Simulation summary

Task: estimate the RPBE//rev-vdW-DF2 result for silicon-assisted abstraction RuCl2(CO)3* + Si* → RuCl(CO)3* + SiCl* on Ru(0001) precovered with 12.6 Si per nm² (slab area 1.59 × 10⁻¹⁴ cm² per cell) (remark: the layer has a lower arrangement that the search missed; the barrier may be far too high, as the path may not begin at the reactant's lowest pose; the search may have missed a lower arrangement of the layer; the clean surface's cell may differ in width; the clean surface's value is doubtful).
Answer: transition-state destabilisation relative to the clean surface, both energies referenced to the gas (positive = less stable) 1.73 eV

Q: What does RPBE//rev-vdW-DF2 give for the reaction MoO2(acac)2* → MoO2(CH3C(O)CC(CH3)O)(acac)* + H* on Mo(110) precovered with 24.0 B per nm² (1.75 nm² cell, acac: acetylacetonate) (remark: the barrier may be too high, as the path starts above the reactants' lowest state; the search may have missed a lower arrangement of the layer; it binds differently on the clean surface)?
A: The transition-state destabilisation relative to the clean surface, both energies referenced to the gas (positive = less stable) is 2.85 eV.